Formula	Space group	System	Method	Remark	Result
PtSb$_{2}$	No. 225	-	r2SCAN+rVV10	-	electronic density of states near the Fermi level (within about 0.2 eV) 0.311 states/eV per atom; ħω_p (directional average) 4.890 eV; direction-averaged resistivity scaling figure of merit (ρ$_{0λ}$) 18.40 10⁻¹⁶ Ω m²
Ti$_{3}$S$_{2}$Se$_{4}$	No. 156	-	MS0	-	electronic density of states near the Fermi level (within about 0.2 eV) 0.167 states/eV per atom
LaCaSi$_{2}$	No. 26	-	r2SCAN	-	electronic density of states near the Fermi level (within about 0.2 eV) 0.669 states/eV per atom
SrIr2As2	I4/mmm	-	rev-vdW-DF2	-	electronic density of states near the Fermi level (within about 0.2 eV) 0.422 states/eV per atom; Hill shear modulus 18.80 GPa; E$_{VRH}$ 52.96 GPa; elastic stiffness coefficient c$_{11}$ 187.6 GPa; elastic stiffness coefficient c$_{12}$ 90.19 GPa; elastic stiffness coefficient c$_{13}$ 63.58 GPa
Zr3AlC	Pm-3m	-	OFR2	-	electronic density of states near the Fermi level (within about 0.2 eV) 0.450 states/eV per atom
Hg2Al	P63mc	-	rMS-RPBEl	-	electronic density of states near the Fermi level (within about 0.2 eV) 0.365 states/eV per atom
CdAuNi$_{2}$	No. 123	-	HSEsol+SOC	-	electronic density of states near the Fermi level (within about 0.2 eV) 0.334 states/eV per atom; mean Fermi speed 6.386 10⁵ m/s
Ge5C	P3m1	-	LDA	-	electronic density of states near the Fermi level (within about 0.2 eV) 0.068 states/eV per atom
ScZrZn2	Fm-3m	-	HSE06	-	electronic density of states near the Fermi level (within about 0.2 eV) 0.602 states/eV per atom; mean Fermi speed 3.546 10⁵ m/s; Hill shear modulus 53.49 GPa; E$_{VRH}$ 134.8 GPa; elastic stiffness coefficient c$_{11}$ 129.6 GPa; elastic stiffness coefficient c$_{12}$ 75.94 GPa
RuCuAl6	Fm-3m	-	TM	doubtful	electronic density of states near the Fermi level (within about 0.2 eV) 0.403 states/eV per atom
MnTa$_{2}$	No. 139	-	r2SCAN+rVV10	-	electronic density of states near the Fermi level (within about 0.2 eV) 0.342 states/eV per atom; mean Fermi speed 6.667 10⁵ m/s
alpha-W$_{2}$C	No. 164	-	PBEsol	-	electronic density of states near the Fermi level (within about 0.2 eV) 0.470 states/eV per atom; mean Fermi speed 6.881 10⁵ m/s; ħω_p (directional average) 7.143 eV; ab-plane unscreened plasma frequency 6.553 eV; Drude plasma frequency for light polarized along c 8.197 eV; direction-averaged resistivity scaling figure of merit (ρ$_{0λ}$) 7.245 10⁻¹⁶ Ω m²
CuGePSe	No. 160	-	PBEsol	-	electronic density of states near the Fermi level (within about 0.2 eV) 0.179 states/eV per atom; mean Fermi speed 4.162 10⁵ m/s
V$_{3}$HfC$_{2}$N$_{2}$	No. 47	-	HSE06	-	electronic density of states near the Fermi level (within about 0.2 eV) 0.236 states/eV per atom
PbBeSb$_{2}$	No. 122	-1% isotropic strain within the (100) plane	HSEsol	-	electronic density of states near the Fermi level (within about 0.2 eV) 0.044 states/eV per atom; strain energy per atom 1.488 meV/atom; average in-plane stress (σ$_{xx}$ + σ$_{yy}$)/2 (tensile > 0) -0.856 GPa
WRu5	P-62m	-	r2SCAN	-	electronic density of states near the Fermi level (within about 0.2 eV) 0.731 states/eV per atom; ħω_p (directional average) 5.507 eV; ab-plane unscreened plasma frequency 5.762 eV; direction-averaged resistivity scaling figure of merit (ρ$_{0λ}$) 8.359 10⁻¹⁶ Ω m²; in-plane ρ$_{0}$ × λ (⊥ c) 7.716 10⁻¹⁶ Ω m²; ρ × λ parallel to the c axis 10.03 10⁻¹⁶ Ω m²